Computed values

When the (11-20) surface of CsHgBiF6 (P312) (12.5 Å film) is calculated with LDA, the electron affinity is 2.82 eV.